bare Mo(110) versus methylated amorphous SiO2 (a model of SiOCH), with 2.8 Si-CH3 and 1.4 OH per nm², initial uptake of MoCl5 after the inhibitor butylphosphonic acid (100 Pa; a layer with a one-molecule gap in each cell wherever it stays, which leaves SiOCH with none), precursor at 10 Pa; transition-state theory on r²SCAN+rVV10 (no better than guessing on published processes) (remark: this method missed its lab check on sticking probabilities; first steps on ideal surfaces, not a film's selectivity; one patch of a glass that a learned potential made; the slab may have a lower form; this approach missed its lab check on selectivity); log10 of the relative uptake rate on Mo(110) versus SiOCH at 250 °C: 3.3